formula, system, method, remark, enthalpy of reaction at 298 K [kJ/mol]
gas-phase reaction MoH2Cp2 + Si(NH2)(OSiH3)3 → MoH(NH2)Cp2 + SiH(OSiH3)3, second reactant: a molecular model of an amino group on oxide; surface modeled: silicon oxynitride, PW6B95-D3(BJ)//ωB97X-D3(BJ), not checked against measurements, 132.9